First-principles data

According to r2SCAN+rVV10, the band of the bend of OH bonded to Hf and Si (the lower in wavenumber of 2 such; one mode per cell) at the reacting site before the step Hf-O-H* + ZnEt2 → Hf-O-ZnEt* + C2H6 (earlier: HfCl4 binds at O-H and loses Cl as HCl, then H2O replaces the grafted group's Cl with OH, releasing HCl (three times)) on low-cristobalite SiO₂(101) (single-silanol coverage: 4.9 nm⁻²) (A_cell = 1.6 nm²) (remark: such values missed their lab check in r2SCAN+rVV10; less sure, as it couples to atoms that were held) has a harmonic frequency of 521 1/cm.